Calculated properties

## Rh$_2$ZrHf$_3$ (space group P4/mmm)
r²SCAN results
interband ε2 (0.5 eV): 80
interband ε2 (0.75 eV): 62
interband ε2 (1 eV): 40
interband ε2 (1.25 eV): 36
interband ε2 (1.5 eV): 32
interband ε2 (2 eV): 18

## InSbCl$_6$ (space group P3)
r2SCAN+rVV10 shifted to the HSE06 gap results
refractive index at 589 nm (across c): 2.11
refractive index at 589 nm (along c): 2.05